Simulation summary

Crystal, Space group, System, Theory, Remark, Average electron effective mass [m_e], measured
rhombohedral ordered Na₀.₅Li₀.₅NbO₃, #146, (0001) in-plane biaxial strain of +1.2%, mBJ, -, 1.76, -
trigonal ordered Cd₀.₅Zn₀.₅Te, #156, "under uniaxial strain of -3% in the [112̄0] direction, other dimensions fixed", r²SCAN, -, 0.10, -
monoclinic ordered W₀.₅Mo₀.₅Se₁.₇₅Te₀.₂₅, #6, (100) in-plane biaxial strain of +0.75%, GFN1-xTB (tight binding), doubtful: it relaxed to a cell whose proportions differ from the given one's by over 8%, 1.00, -
tetragonal ordered SrHf₀.₅Ti₀.₅O₃, #123, "under biaxial strain of +4.5% in the (110) plane, other dimensions fixed", GGA-PBE, -, 0.78, -
Ruddlesden-Popper Sr2SnO4, I4/mmm, -, GGA-PBEsol, -, 0.35, -
Zn2InAlO5, P63/mmc, -, r2SCAN+rVV10, -, 0.28, -
Ga3AlO6, R3, -, GGA-PBE, -, 0.26, -
Zn4S3Se, Pm, -, LDA, -, 0.16, -
tetragonal Pb₃Hf₂SnO₉, #99, -, GGA-PBEsol, -, 0.33, -
In2AlGaO6, Cm, +0.75% biaxial strain in the (001) plane, GGA-PBE, -, 0.25, -
orthorhombic CdSiO₃, #31, -, GGA-PBE, -, 0.43, -
orthorhombic CaHf₂O₅, #63, (001) in-plane biaxial strain of -0.75%, LDA, doubtful, 2.36, -
tetragonal K₂Si₂O₅, #88, (110) in-plane biaxial strain of +1%, GGA-PBEsol, -, 0.52, -
tetragonal ordered Ge₀.₅Si₀.₅O₂, #82, -, r²SCAN, -, 0.54, -
monoclinic TaNbO₅, #10, -, GGA-PBEsol, doubtful, 0.65, -
monoclinic GaAl₆PAs₆, #8, -, GGA-PBEsol, doubtful, 0.32, -
tetragonal ordered Ge₂.₅Si₀.₅N₄, #82, -, LAK, -, 0.28, -
rhombohedral ZnGeTi₂O₆, #146, (0001) in-plane biaxial strain of -1%, GGA-PBE, -, 1.73, -
rhombohedral InGaZnO₄, #160, (0001) in-plane biaxial strain of -1.5%, r²SCAN, -, 0.23, unstrained InGaZnO4 (amorphous): electron mass = 0.34 m_e
NiO, R-3m, +1.2% uniaxial strain along [0001], GGA-PBEsol, "doubtful: the k-points may have missed a band edge, or a crossing of bands", 0.90, -
ringwoodite (Mg₂SiO₄), -, -, LDA, -, 0.40, -
PtTe₂, -, "2D sheet, uniaxial strain εxx = +2.25%, x ∥ shortest lattice vector", GGA-PBE, doubtful, 0.21, -
monoclinic ordered Mg₀.₂₅Cd₀.₅Zn₀.₂₅Te, #6, under 3 GPa pressure, GGA-PBEsol, -, 0.10, -
orthorhombic Si₂P₂O, #36, (001) in-plane biaxial strain of -2%, TPSS, -, 0.44, -